Simulation summary

Compound & Space group & Theory & Mean nearest-neighbour (NN) distance of scandium for a coordination number of 9 [Å] \\
\hline
ScBr2Cl & Pm & DFT-PBEsol & 2.929 \\